First-principles data

* Ra2Cd(PO4)(P2O7) in Imm2: HSE computed least direct gap 1.81 eV, computed band gap with spin-orbit coupling 1.78 eV
* C13H18N4S in P-1: HSE computed least direct gap 4.71 eV, computed band gap with spin-orbit coupling 4.70 eV
* SrBe2N2 in I4/mcm: GW (G0W0@r2SCAN) computed least direct gap 3.73 eV, quasiparticle weight at valence top 0.77, quasiparticle weight at conduction bottom 0.83, computed band gap with spin-orbit coupling 3.58 eV, computed least direct gap with spin-orbit coupling 3.74 eV
* CaAlPaO5 in C2/c: r²SCAN computed least direct gap 3.83 eV, computed band gap with spin-orbit coupling 3.59 eV
* Na3YbF7 in Cm: HSE computed least direct gap 0.11 eV
* RbGdCdTe3 in Cmcm: HSE computed least direct gap 2.27 eV, computed band gap with spin-orbit coupling 1.86 eV
* Gd2CrSbO7 in Imma: HSE computed least direct gap 3.90 eV, computed band gap with spin-orbit coupling 3.34 eV
* ordered CdTe0.5Se0.5 in P3m1: HSE computed least direct gap 1.07 eV, computed band gap with spin-orbit coupling 0.78 eV, computed least direct gap with spin-orbit coupling 0.78 eV
* C14H14Cl2CuN2O in P2_1: HSE computed least direct gap 3.31 eV
* MgGa2GeN4 in I-42m: GW (G0W0@r2SCAN) computed least direct gap 3.79 eV, quasiparticle weight at valence top 0.78, quasiparticle weight at conduction bottom 0.82, computed band gap with spin-orbit coupling 3.79 eV, computed least direct gap with spin-orbit coupling 3.79 eV
* Mn3O5 in P-1: HSE computed least direct gap 0.22 eV
* Ag2MnGeSe4 in Pmn2_1: HSE computed least direct gap 1.36 eV